r2SCAN with spin-orbit coupling run on tetragonal Zn2AsI (space group I-42d) finished: split-off energy of the valence edge in r2SCAN = 0.515 eV, spin splitting at the valence edge in r2SCAN = 0.000 meV, Rashba coefficient of the valence edge in r2SCAN = 0.02 eV Å, spin splitting at the conduction edge in r2SCAN = 0.000 meV, Rashba coefficient of the conduction edge in r2SCAN = 0.01 eV Å
r2SCAN with spin-orbit coupling run on BeSiP2 (space group I-42d) finished: split-off energy of the valence edge in r2SCAN = 0.058 eV, spin splitting at the valence edge in r2SCAN = 0.000 meV, Rashba coefficient of the valence edge in r2SCAN = 0.00 eV Å, spin splitting at the conduction edge in r2SCAN = 0.000 meV, Rashba coefficient of the conduction edge in r2SCAN = 0.01 eV Å
r2SCAN with spin-orbit coupling run on tetragonal AgBe2InTe4 (space group I-4) finished: split-off energy of the valence edge in r2SCAN = 0.739 eV, spin splitting at the valence edge in r2SCAN = 5 meV, Rashba coefficient of the valence edge in r2SCAN = 0.22 eV Å, share of the valence edge's spins on one axis in r2SCAN = 50 %, overall share of the valence edge's spins on one axis in r2SCAN = 50 %
r2SCAN with spin-orbit coupling run on tetragonal CdInGaTe4 (space group I-4) finished: split-off energy of the valence edge in r2SCAN = 0.826 eV, spin splitting at the valence edge in r2SCAN = 0.000 meV, Rashba coefficient of the valence edge in r2SCAN = 0.11 eV Å, spin splitting at the conduction edge in r2SCAN = 0.000 meV, Rashba coefficient of the conduction edge in r2SCAN = 0.16 eV Å